TiTaZn2 (space group P4/mmm) was studied in HSE06 hybrid DFT (remark: without LO-TO splitting), where its highest optical phonon frequency at Γ equals 255 1/cm.